Relaxed structures from a DFT study of interstitial H near the interface of Al2O3 on Al0.25Ga0.75N(0001)

They can include metastable forms and reference structures, such as a clean host or a free molecule. Learned potentials proposed many of the starting structures, and made any amorphous part.

A periodic cell (Al142Ga112H9N150O158, net moment 1 μB), relaxed in HSE06:
571
Lattice="11.037 11.47 0 -11.92 11.47 0 -0.3357 -0.4538 23.5157" pbc="T T T"
N -8.432 12.356 0.018
N 3.047 12.354 0.021
N -6.346 14.65 0.048
N 2.527 3.998 0.122
N -0.531 4.793 0.12
N -3.639 5.494 0.075
N 0.798 10.081 0.075
N 5.135 14.65 0.053
N 2.084 15.468 0.12
N -0.976 16.268 0.127
N -4.083 16.967 0.075
N 0.357 21.561 0.066
N 0.354 1.682 0.207
N 4.706 6.29 0.211
N -4.562 8.594 0.19
N 6.916 8.596 0.192
N -0.088 13.151 0.21
N -3.199 13.87 0.159
N 8.28 13.869 0.16
N 4.265 17.761 0.209
N 1.73 7.079 0.29
N -1.443 7.841 0.333
N -7.535 9.33 0.256
N 3.943 9.328 0.258
N -2.367 10.922 0.33
N 9.111 10.923 0.332
N -5.388 11.634 0.323
N 6.09 11.634 0.326
N 1.289 18.552 0.285
N -1.885 19.317 0.331
Al -6.75 12.929 0.73
Al 4.729 12.93 0.734
Ga -9.74 13.649 0.727
Ga 1.74 13.649 0.727
Ga -4.576 15.19 0.691
Ga 6.904 15.189 0.694
Ga -1.005 3.005 0.757
Ga 1.219 5.252 0.809
Ga -1.912 5.997 0.813
Ga -4.944 6.764 0.783
Ga -8.916 10.624 0.761
Ga 2.562 10.622 0.763
Ga -0.525 11.336 0.812
Ga -1.448 14.477 0.759
Ga -7.604 15.934 0.771
Ga 3.875 15.934 0.77
Ga 0.778 16.724 0.808
Ga -2.356 17.474 0.815
Ga -5.387 18.236 0.784
Al 3.041 19.044 0.85
Ga -0.967 22.81 0.811
Al 3.482 7.573 0.853
Ga 0.349 8.346 0.863
Ga -2.817 9.093 0.902
Ga 8.661 9.096 0.903
Al -5.818 9.836 0.864
Al 5.659 9.837 0.866
Al -3.64 12.189 0.884
Al 7.837 12.189 0.887
Ga -0.091 19.823 0.855
N -0.969 2.97 2.71
N 4.309 4.491 2.731
N -4.962 6.799 2.739
N 6.516 6.8 2.74
N 3.392 7.561 2.74
N -8.933 10.669 2.723
N 2.545 10.669 2.725
N -6.755 12.864 2.676
N 4.723 12.864 2.678
N -9.772 13.639 2.703
N 1.706 13.639 2.703
N -1.41 14.44 2.711
N -4.528 15.197 2.692
N 6.951 15.196 2.694
N 3.867 15.961 2.73
N 2.951 19.031 2.737
N 1.234 5.301 2.762
N -1.873 6.012 2.768
N 0.386 8.305 2.802
N -2.76 9.091 2.819
N 8.718 9.091 2.819
N -5.825 9.891 2.751
N 5.653 9.891 2.752
N -0.536 11.37 2.755
N 10.943 11.371 2.754
N -3.684 12.153 2.763
N 7.794 12.153 2.765
N 0.792 16.773 2.761
N -2.315 17.485 2.769
N -0.054 19.778 2.796
Ga 2.544 3.975 3.347
Ga -7.617 9.367 3.348
Al -5.423 11.653 3.339
Al 6.055 11.653 3.341
Al -8.483 12.401 3.338
Al 2.995 12.401 3.338
Ga -6.288 14.664 3.321
Ga 5.191 14.664 3.321
Ga 2.102 15.446 3.346
Ga 0.36 1.698 3.356
Ga -0.535 4.746 3.383
Ga -3.653 5.503 3.36
Ga 4.747 6.283 3.354
Al 1.676 7.043 3.379
Ga -1.417 7.805 3.386
Ga -4.532 8.579 3.407
Ga 6.947 8.579 3.408
Ga 3.862 9.366 3.35
Ga 0.803 10.115 3.4
Ga -2.321 10.889 3.394
Ga 9.158 10.89 3.395
Ga -0.082 13.168 3.356
Ga -3.192 13.946 3.355
Ga 8.288 13.946 3.356
Ga -0.976 16.218 3.382
Ga -4.095 16.973 3.36
Ga 4.305 17.754 3.353
Al 1.235 18.515 3.376
Ga -1.858 19.278 3.385
Ga 0.362 21.586 3.399
N -5.402 11.649 5.241
N 6.076 11.649 5.242
N 0.309 1.722 5.314
N -2.699 2.476 5.316
N 2.541 3.976 5.3
N -0.555 4.706 5.343
N -3.671 5.544 5.314
N -6.688 6.314 5.312
N 4.791 6.314 5.312
N 1.662 7.034 5.278
N -1.447 7.837 5.337
N -7.643 9.387 5.3
N 3.836 9.387 5.301
N -10.657 10.127 5.345
N 0.822 10.127 5.346
N -2.309 10.839 5.347
N 9.17 10.839 5.348
N -8.519 12.367 5.256
N 2.959 12.367 5.256
N -0.132 13.192 5.314
N -3.141 13.946 5.315
N -6.279 14.684 5.281
N 5.199 14.684 5.281
N 2.099 15.446 5.299
N -0.996 16.177 5.342
N -4.113 17.014 5.314
N 1.22 18.505 5.275
N -1.888 19.308 5.336
N -4.494 8.562 5.358
N 6.985 8.562 5.359
Ga 2.093 2.192 5.945
Al -0.977 2.958 5.947
Ga -4.067 3.733 5.917
Ga 4.316 4.506 5.891
Ga -1.877 6.025 5.922
Al -4.952 6.806 5.91
Al 6.527 6.806 5.91
Ga -8.053 7.582 5.915
Ga 3.426 7.582 5.916
Ga 0.344 8.327 5.937
Al -2.747 9.085 5.931
Al 8.732 9.086 5.931
Ga -5.85 9.869 5.913
Ga 5.629 9.869 5.914
Al -8.93 10.632 5.924
Al 2.548 10.632 5.925
Ga -3.638 12.15 5.924
Ga 7.841 12.15 5.925
Ga -6.748 12.899 5.9
Ga 4.731 12.899 5.9
Ga 1.652 13.662 5.945
Al -1.419 14.428 5.946
Ga -4.509 15.203 5.917
Ga 3.875 15.976 5.89
Ga 0.778 16.724 5.949
Ga -2.319 17.496 5.921
Ga -0.097 19.797 5.936
Ga -0.092 -0.081 5.962
Ga 1.22 5.253 5.951
Ga -0.534 11.389 5.962
N 4.269 4.497 7.832
N -4.946 6.808 7.798
N 6.532 6.808 7.798
N -2.727 9.1 7.828
N 8.752 9.1 7.828
N -8.913 10.608 7.825
N 2.566 10.608 7.825
N 3.827 15.967 7.832
N -0.058 -0.05 7.92
N 2.057 2.229 7.923
N -0.98 2.906 7.859
N -4.042 3.701 7.87
N 1.25 5.227 7.928
N -1.861 6.013 7.864
N -8.047 7.624 7.868
N 3.432 7.623 7.869
N 0.347 8.316 7.886
N -5.894 9.878 7.861
N 5.584 9.878 7.862
N -0.5 11.42 7.92
N -3.637 12.176 7.884
N 7.842 12.177 7.884
N -6.761 12.917 7.852
N 4.717 12.917 7.852
N 1.616 13.699 7.923
N -1.422 14.376 7.858
N -4.484 15.171 7.87
N 0.809 16.697 7.926
N -2.303 17.483 7.863
N -0.094 19.787 7.886
Ga -6.721 6.299 8.413
Ga 4.757 6.299 8.414
Ga -4.518 8.619 8.437
Ga 6.96 8.62 8.437
Ga -6.294 14.706 8.438
Ga 5.184 14.707 8.438
Al 0.33 1.69 8.542
Al -2.73 2.45 8.458
Al 2.571 3.971 8.479
Ga -0.572 4.719 8.504
Ga -3.638 5.524 8.467
Ga 1.679 7.054 8.506
Ga -1.421 7.794 8.504
Al -7.622 9.38 8.467
Al 3.856 9.38 8.467
Ga -10.67 10.096 8.535
Ga 0.809 10.095 8.534
Ga -2.285 10.887 8.499
Ga 9.194 10.887 8.499
Ga -5.42 11.663 8.5
Ga 6.058 11.664 8.5
Ga -8.525 12.393 8.508
Ga 2.954 12.393 8.508
Al -0.112 13.16 8.541
Al -3.172 13.92 8.458
Al 2.13 15.441 8.478
Ga -1.014 16.19 8.503
Ga -4.08 16.994 8.466
Ga 1.237 18.524 8.506
Ga -1.863 19.264 8.503
N -2.701 2.473 10.342
N -6.709 6.28 10.333
N 4.77 6.28 10.334
N -3.143 13.942 10.341
N 2.652 3.981 10.39
N -3.667 5.538 10.416
N -4.54 8.7 10.372
N 6.939 8.701 10.372
N -7.624 9.415 10.365
N 3.854 9.416 10.364
N -2.263 10.884 10.446
N 9.216 10.885 10.446
N -6.317 14.742 10.374
N 5.162 14.742 10.375
N 2.211 15.452 10.389
N -4.109 17.008 10.415
N 0.304 1.684 10.494
N -0.602 4.7 10.476
N 1.695 7.03 10.481
N -1.416 7.761 10.452
N -10.627 10.045 10.501
N 0.852 10.045 10.5
N -5.459 11.678 10.463
N 6.02 11.678 10.463
N -8.552 12.363 10.479
N 2.927 12.363 10.479
N -0.138 13.153 10.494
N -1.044 16.17 10.474
N 1.253 18.5 10.48
N -1.858 19.231 10.451
Ga -4.074 3.717 10.915
Ga 1.235 5.201 10.89
Ga -4.516 15.188 10.914
Ga 0.792 16.671 10.889
Al -1.021 2.934 11.041
Al 4.384 4.563 10.985
Ga -4.974 6.868 10.957
Ga 6.504 6.869 10.957
Ga -7.982 7.599 10.969
Ga 3.497 7.599 10.969
Ga -2.73 9.108 10.999
Ga 8.748 9.109 10.998
Al -5.884 9.909 10.985
Al 5.594 9.91 10.986
Ga -6.797 12.985 11.025
Ga 4.682 12.985 11.025
Al -1.463 14.404 11.039
Al 3.942 16.033 10.984
Ga 2.085 2.232 11.065
Ga 0.341 8.257 11.144
Al -8.924 10.603 11.109
Al 2.554 10.603 11.108
Ga -3.637 12.16 11.053
Ga 7.841 12.16 11.054
Ga 1.644 13.702 11.063
Ga -0.101 19.727 11.143
Ga -1.94 6.012 11.171
Ga -11.978 11.288 11.181
Ga -0.5 11.286 11.18
Ga -2.382 17.482 11.169
H -3.599 12.189 12.593
H 7.88 12.19 12.594
O 1.157 4.991 12.72
O -4.872 7.349 12.722
O 6.606 7.352 12.721
O -6.143 9.906 12.726
O 5.332 9.91 12.726
O -4.585 14.838 12.747
O 6.895 14.837 12.748
O 0.711 16.462 12.719
O -7.595 7.48 12.771
O 3.883 7.483 12.771
O -2.404 8.958 12.821
O -7.182 13.494 12.844
O 4.299 13.492 12.845
O -7.183 16.233 12.751
O 4.296 16.231 12.75
O -2.844 20.431 12.82
O -1.072 2.978 12.867
O -8.884 10.788 12.906
O 2.592 10.788 12.905
O -1.515 14.449 12.866
O 1.878 2.429 12.988
O -2.471 6.113 13.007
O 0.239 7.874 13.047
O -0.237 10.722 12.985
O 1.439 13.901 12.986
O -2.914 17.585 13.005
O -0.203 19.346 13.046
O -0.678 22.199 12.988
Al -3.314 7.646 13.556
Al -6.229 14.854 13.625
Al 5.252 14.853 13.626
Al -3.756 19.12 13.555
Al -2.721 2.85 13.747
Al 0.512 3.563 13.666
Al -6.149 8.293 13.691
Al 5.328 8.297 13.691
Al -3.163 14.322 13.746
Al 0.072 15.03 13.661
Al 3.998 6.043 13.795
Al 0.838 6.371 13.785
Al -7.31 10.732 13.831
Al 4.166 10.737 13.833
Al 3.556 17.51 13.796
Al 0.396 17.843 13.784
Al -0.898 9.192 13.944
Al -1.338 20.666 13.942
Al -8.593 13.63 13.982
Al 2.887 13.631 13.982
Al -10.336 11.154 14.189
Al 1.141 11.152 14.185
O -0.363 5.354 14.596
O 2.415 6.171 14.647
O -3.225 12.751 14.621
O 8.255 12.75 14.622
O -0.807 16.832 14.599
O 1.972 17.64 14.646
Al -2.143 5.707 14.796
O -4.504 8.56 14.752
O 6.973 8.564 14.75
O -6.371 11.87 14.812
O 5.109 11.87 14.816
O -7.766 14.994 14.846
O 3.714 14.997 14.845
Al -2.587 17.178 14.794
O -6.368 6.779 14.911
O 5.11 6.783 14.911
O -7.226 9.305 14.865
O 4.25 9.308 14.865
O -2.451 3.956 15.048
O -1.879 7.603 14.99
O -8.815 12.156 14.993
O 2.665 12.155 14.989
O -0.001 12.274 15.05
O -2.894 15.428 15.047
O -2.325 19.074 14.987
O 0.446 0.799 15.067
O 0.75 9.651 15.126
O -1.994 10.195 15.112
O 9.486 10.196 15.112
O -5.224 14.381 15.08
O 6.256 14.381 15.082
O 0.311 21.118 15.122
Al -1.749 11.917 15.254
Al 9.732 11.918 15.259
O 0.844 3.351 15.399
Al -4.87 12.554 15.43
Al 6.611 12.554 15.434
O 0.402 14.825 15.394
O -3.952 5.852 15.532
O -4.396 17.324 15.532
Al -3.461 9.539 15.836
Al 8.017 9.542 15.834
Al -4.962 7.239 16.005
Al 6.515 7.242 16.004
Al -3.971 4.138 16.181
Al -4.418 15.61 16.178
Al -0.116 4.741 16.328
Al -0.558 16.212 16.328
Al 2.36 6.348 16.418
O -4.201 11.007 16.399
O 7.281 11.009 16.403
Al -7.401 12.221 16.352
Al 4.08 12.222 16.354
Al 1.92 17.817 16.417
Al 0.113 13.399 16.544
Al 0.554 1.93 16.558
Al -7.445 9.027 16.554
Al 4.032 9.028 16.554
Al -7.566 15.326 16.588
Al 3.918 15.329 16.587
O -8.96 8.099 16.727
O 2.517 8.1 16.729
O -1.163 1.286 16.779
O -1.728 5.689 16.817
Al 0.992 9.11 16.774
O -1.603 12.754 16.776
O -2.171 17.164 16.819
Al 0.551 20.578 16.771
O 0.744 6.143 16.863
Al -1.83 7.471 16.914
O 0.306 17.608 16.87
Al -2.274 18.945 16.907
O -3.487 8.174 16.979
O -5.762 12.8 17.03
O 5.719 12.8 17.033
O -3.931 19.646 16.976
O -8.098 13.731 17.137
O 3.389 13.734 17.136
O -6.165 7.945 17.221
O 5.312 7.946 17.221
O -5.989 15.883 17.23
O 5.495 15.885 17.231
O 3.27 5.111 17.287
O -0.67 8.779 17.308
O -7.522 10.658 17.297
O 3.954 10.659 17.299
O 2.834 16.583 17.286
O -1.111 20.247 17.299
O -0.2 3.413 17.555
O -0.642 14.879 17.551
O -2.983 3.702 17.666
O -3.429 15.176 17.662
Al -4.752 11.749 17.922
Al 6.729 11.75 17.927
Al -2.308 13.858 17.942
Al -1.864 2.384 17.953
O -10.408 12.796 18.001
O 1.088 12.78 17.956
O -9.913 9.803 18.361
O 1.561 9.803 18.366
Al -2.397 5.242 18.56
O -3.429 12.57 18.638
O 8.05 12.572 18.648
Al -2.843 16.718 18.555
Al -8.655 13.703 18.814
Al 2.818 13.704 18.809
O -1.753 7.105 18.861
Al -6.413 7.585 18.944
Al 5.064 7.584 18.943
O -2.197 18.596 18.861
Al -1.188 9.224 18.98
Al -6.034 16.016 19.05
Al -1.643 20.677 18.975
O -5.573 10.703 19.085
O 5.902 10.705 19.086
Al -10.4 11.383 19.102
Al 1.087 11.396 19.098
Al 5.446 16.015 19.052
O 2.106 3.59 19.219
Al 2.924 5.22 19.244
O -2.789 10.02 19.225
O 8.681 10.018 19.221
Al -7.394 10.568 19.213
Al 4.083 10.566 19.213
O -0.629 10.939 19.199
O 1.661 15.064 19.21
Al 2.485 16.692 19.243
O -1.076 22.392 19.185
Al 0.277 3.362 19.338
O 4.646 5.92 19.3
O -7.739 8.731 19.263
O 3.736 8.729 19.263
Al -0.171 14.847 19.339
O 4.208 17.391 19.301
O 1.678 6.56 19.354
O 1.241 18.034 19.36
O -0.923 2.061 19.482
O -0.837 4.838 19.502
Al 1.941 8.363 19.529
O -8.522 11.993 19.471
O 2.954 11.994 19.477
O -1.389 13.555 19.486
O -7.134 14.664 19.533
O 4.341 14.666 19.532
O -1.283 16.324 19.485
Al 1.5 19.837 19.528
O -3.952 5.114 19.578
Al -2.08 11.87 19.567
Al 9.403 11.861 19.568
O -4.396 16.589 19.575
Al -0.189 6.569 19.695
Al -4.368 9.604 19.727
Al 7.105 9.605 19.73
Al -0.631 18.047 19.693
O -4.991 8.016 19.812
O 6.484 8.018 19.813
O 0.114 8.425 19.963
O -0.326 19.9 19.958
H 0.596 12.926 20.568
O 1.177 11.05 21.035
O -10.338 11.122 21.019
O 0.542 3.526 21.221
O 3.04 5.037 21.176
O -7.499 10.528 21.191
O 3.983 10.519 21.191
O -5.21 13.476 21.228
O 6.267 13.474 21.229
O 0.1 15.054 21.223
O 2.604 16.506 21.172
O -9.435 8.587 21.347
O -2.635 11.998 21.294
O 8.842 11.997 21.294
O 2.047 8.548 21.355
O -8.518 13.67 21.43
O 2.976 13.671 21.443
Al -6.701 14.326 21.42
Al 4.78 14.328 21.42
O -6.136 16.149 21.428
O 5.345 16.149 21.429
O -2.551 3.764 21.483
Al -3.896 5.041 21.517
O -0.674 6.284 21.46
O -4.246 9.672 21.498
O 7.229 9.674 21.501
Al -8.741 11.843 21.549
O -2.994 15.242 21.485
Al -4.341 16.516 21.517
O -1.123 17.764 21.457
O -3.473 6.838 21.611
O -6.663 7.556 21.602
O 4.817 7.553 21.604
O -1.462 9.186 21.634
Al 0.47 9.472 21.645
Al 2.751 11.839 21.553
O -3.915 18.313 21.611
O -1.904 20.668 21.628
Al 0.028 20.987 21.63
Al -0.892 4.461 21.717
Al 1.798 15.024 21.749
Al -1.345 15.951 21.731
Al 2.236 3.553 21.752
Al -4.863 7.991 21.759
Al 6.614 7.992 21.761
Al -3.595 13.511 21.779
Al 7.883 13.507 21.78
Al 4.46 5.81 21.859
Al -7.814 8.921 21.905
Al 3.663 8.913 21.907
Al 4.021 17.281 21.856
Al -1.863 7.45 22.023
Al -2.735 10.391 22.026
Al 8.74 10.395 22.028
Al -2.306 18.934 22.02
H 0.011 1.207 22.703
H -0.436 12.676 22.706
H 1.366 6.651 22.787
H -5.695 11.16 22.815
H 5.783 11.16 22.817
H 0.924 18.122 22.782
